DFT results

According to DFT-r2SCAN, Ag6O2ClBr (space group Cmmm) (remark: doubtful) has a bulk modulus K of 75 GPa.
At the DFT-HSE06 level, InGa2AlSb4 (space group P-42m) (remark: doubtful: the result may have an error that comes from the set-up or the analysis) shows a bulk modulus K of 53 GPa.
According to rVV10, CHP5O3 (space group Cc) has a bulk modulus K of 35 GPa.
According to DFT-r2SCAN, CaZnBiSb (space group I4/mmm) has a bulk modulus K of 42 GPa.
According to SevenNet-l3i5 (machine-learned potential), TaNi2 (space group Fd-3m) has a bulk modulus K of 238 GPa.
At the MACE-MPA-0 (machine-learned potential) level, TiAgGa (space group P6_3/mmc) shows a bulk modulus K of 98 GPa.
At the HISS level, Sn4PbSiN2 (space group P2/m) shows a bulk modulus K of 69 GPa.
According to DFT-PBEsol, trilithium vanadate (space group I-42m) has a bulk modulus K of 69 GPa.
At the rVV10 level, C3H3ClN2O3 (space group P2_1/m) shows a bulk modulus K of 13 GPa.
At the DFT-PBEsol level, Ti2RuGe2 (space group P4/mbm) shows a bulk modulus K of 171 GPa.
At the DFT-PBEsol level, Mg3Zn3S4Se2 (space group P3m1) shows a bulk modulus K of 63 GPa.
According to GFN1-xTB (tight binding), GeSi5C6 (space group P-4m2) (on the lattice of SnSi5C6) has a bulk modulus K of 187 GPa.
At the DFT-PBEsol level, ScSb2O4Cl (space group P4/mmm) shows a bulk modulus K of 93 GPa.
According to PET-OMat-S (machine-learned potential), Pd3CoPtNi5 (space group Pm) has a bulk modulus K of 187 GPa.
According to PET-OMat-S (machine-learned potential), Mo7Co (space group Im-3m) has a bulk modulus K of 235 GPa.
According to SevenNet-l3i5 (machine-learned potential), Fe8Co4SiGe3 (space group P-43m) has a bulk modulus K of 172 GPa.
According to DFT-PBEsol, FeCo2Al3 (space group I4/mmm) (I4/mmm order with 67% unlike pairs) has a bulk modulus K of 195 GPa.
At the DFT-r2SCAN level, Ca5Pt2Sn (space group I4/mcm) (on the lattice of Sr5Pt2Sn) shows a bulk modulus K of 18 GPa.
At the DFT-PBEsol level, Zr3MoCo2Cu2 (space group P4mm) (on the lattice of Ti3MoCo2Cu2) shows a bulk modulus K of 281 GPa.
According to HSE06+D3(BJ), C16H22Br6F2As2Sn (space group P-1) has a bulk modulus K of 9 GPa.
At the SevenNet-l3i5 (machine-learned potential) level, Pt2Pd3Ni3 (space group Pmmm) (on the lattice of Fe2Pd3Ni3) shows a bulk modulus K of 291 GPa.
According to PET-OMat-S (machine-learned potential), RuBi2 (space group Fm-3m) has a bulk modulus K of 85 GPa.
At the AM05 level, Nb2CrMn (space group Fm-3m) shows a bulk modulus K of 231 GPa.
According to PET-OMat-S (machine-learned potential), Fe3Co4Sn (space group P4/mmm) has a bulk modulus K of 161 GPa.
At the MACE-MPA-0 (machine-learned potential) level, Ti3V2Mn3 (space group Immm) shows a bulk modulus K of 174 GPa.
According to DFT (LDA), Sr3Tl (space group P4/mmm) (on the lattice of Sr3Al) has a bulk modulus K of 28 GPa.
According to DFT-PBEsol, ordered Hg0.25Zn0.75Se (space group I-42m) has a bulk modulus K of 61 GPa.
At the PET-OMAD-S (machine-learned potential) level, K2Au (space group P6/mmm) shows a bulk modulus K of 12 GPa.
At the MACE-MPA-0 (machine-learned potential) level, Li9Mg2CdO3 (space group P-3m1) shows a bulk modulus K of 42 GPa.
At the DFT-r2SCAN level, Mg2ZnSb2 (space group P3m1) shows a bulk modulus K of 49 GPa.
At the DFT-r2SCAN level, Pd2AgCu3 (space group Fddd) shows a bulk modulus K of 157 GPa.
At the PET-OMat-S (machine-learned potential) level, LaFe2Ge (space group P6_3/mmc) shows a bulk modulus K of 91 GPa.